ScSi₂NbO₈ in I4̄m2, no. 119 (-1.2% equibiaxial strain in (110)) was studied in LAK, where its electron effective mass equals 2.09 electron masses.

ZrTiVN₃ in P3m1, no. 156 was studied in PBE, where its density of states within about 0.2 eV of the Fermi level equals 0.520 states/eV per atom.

CoPtSi₂ in Pmc2₁, no. 26 (+2.25% [100]/[010] shear strain) was studied in r2SCAN, where its density of states within about 0.2 eV of the Fermi level equals 0.196 states/eV per atom, its energy relative to the unstrained cell equals 2.746 meV/atom and its shear stress equals 2.952 GPa.

Within PBEsol, Ti5CN4 in R-3m (+2% biaxial strain in the (0001) plane) is found to have a density of states within about 0.2 eV of the Fermi level of 0.384 states/eV per atom, an energy relative to the unstrained cell of 13.24 meV/atom and a mean in-plane stress, positive in tension of 11.11 GPa.

Within MACE-MPA-0 (machine-learned potential), Cd₄SSeTe₂ in R3m, no. 160 is found to have a shear modulus (Hill average) of 12.94 GPa, a Young's modulus (Hill average) of 34.88 GPa, an elastic constant C11 of 59.66 GPa, an elastic constant C12 of 29.12 GPa, an elastic constant C13 of 24.87 GPa and an elastic constant C33 of 66.47 GPa.

Ca₄CSeI₂ in C2/m, no. 12 was studied in PBE, where its volume equals 28.0 Å³ per atom.

Within LDA, a sheet of TiSSe (remark: doubtful) is found to have a work function of 5.74 eV.

Within WC, Ge6SeTe5 in Cm (+2% biaxial strain in the (001) plane, other dimensions held) is found to have a theoretical band gap of 0.36 eV.